According to PBEsol+DMFT at 600 K with a fixed double counting, TaCo2Ni in P4/mmm, No. 123 (double counting: fixed, kelvin: 600) has a magnetic-ion contribution to the states at the poorer edge of the DMFT gap (0 if there is no gap or a wide band sets it) of 0.0 %.